We ran the study of adsorption in HSE06+D4 (starting from r2SCAN's structures) on tetragonal Mo5 W4(110) in I4/mmm, No. 139 and found that its energy change on nitrogen adsorption using the HSE06 hybrid functional with Grimme's D4 dispersion is -2.41 eV, its energy change on oxygen adsorption using the HSE06 hybrid functional with Grimme's D4 dispersion is -1.83 eV and its nitrogen adsorption energy minus oxygen adsorption energy using HSE06 with the D4 dispersion correction is -0.574 eV. When orthorhombic In2 Ir1 Sr1(010) in Cmcm, No. 63 (slab: large) is calculated with the study of adsorption in HSE06+D4 (starting from r2SCAN's structures), the energy change on nitrogen adsorption using the HSE06 hybrid functional with Grimme's D4 dispersion is 0.74 eV, the energy change on oxygen adsorption using the HSE06 hybrid functional with Grimme's D4 dispersion is -0.71 eV and the nitrogen adsorption energy minus oxygen adsorption energy using HSE06 with the D4 dispersion correction is 1.45 eV.